DFT results

[DD-PBE0 on HSE06 geometries] cubic Y2O3 (Ia-3), Zn on Y's site, charge +1, spin 1, on the Y site with 6 O at a mean 2.28 Å, about C2 symmetry, nucleus: O with 4 Y at 2.24 to 2.38 Å, 2.8 Å from the atom with the most spin, mean of 2 alike (remark: a lower, rearranged state exists): isotropic hyperfine parameter a for ¹⁷O = -6.62 MHz, anisotropic ¹⁷O hyperfine coupling constant b (A∥ = a + 2b) = -5.76 MHz, N↑ − N↓ in the atom's Voronoi cell = 0.065 electrons
[RPBE//rev-vdW-DF2] Rh(CH2CHCH2)3 on CH2CHCH2-precovered Rh(111) (1.9 CH2CHCH2/nm²), 1.57 nm² cell (remark: the same calculation in rev-vdW-DF2 missed its lab check on clean surfaces): adsorption energy (negative values indicate binding) = 1.03 eV
[HSE06 ΔSCF on r2SCAN+rVV10 geometries] bare 4H-SiC(11-20), O atom (bonded to C, and to Si of the surface) of intact adsorbed acetylacetone (enol), coverage 0.93 per nm² (remark: not checked against measurements; at best metastable, as a reacted form is lower): O 1s binding energy shift relative to O bonded to C in gas-phase acetylacetone = -0.76 eV
[r²SCAN] BeTe (F-43m), in tension along [100], other stresses relaxed (remark: past the first instability in r2SCAN): Be-Te bond length (most elongated bond of this type) under a tensile strain of 30% = 2.667 Å, Be-Te bond length (most elongated bond of this type) under a tensile strain of 32.5% = 2.691 Å, Be-Te bond length (most elongated bond of this type) under a tensile strain of 35% = 2.717 Å, Be-Te bond length (most elongated bond of this type) under a tensile strain of 37.5% = 2.743 Å, Be-Te bond length (most elongated bond of this type) under a tensile strain of 40% = 2.770 Å, Be-Te bond length (most elongated bond of this type) under a tensile strain of 42.5% = 2.797 Å